DFT results

La₂NbO₁₀RbTi₂ in P4mm, No. 99 by DFT (r2SCAN) => distance to the next valence band 0.00 eV
Mg₃Pd₄Sn₂ in P-3m1, No. 164 by DFT (r2SCAN) => calculated band gap with spin-orbit coupling 0.00 eV